compound, system, method, result
one H2O molecule on free-standing graphene with a six-atom hole (one ring) whose 6 rim atoms are replaced by O, at the transition state for passing through, r2SCAN+rVV10, pore expansion (mean in-plane displacement of the nearest atoms away from the guest) 0.01 angstrom; maximum displacement of the membrane atoms 0.02 angstrom; strain energy of the sheet 0.01 eV; net spin magnetic moment μs 0.00 μ_B
one molecule of N2 on a pristine free-standing double layer of hexagonal SiO2, in its well within the opening, r2SCAN+rVV10, pore expansion (mean in-plane displacement of the nearest atoms away from the guest) 0.01 angstrom; maximum displacement of the membrane atoms 0.03 angstrom; net spin magnetic moment μs 0.00 μ_B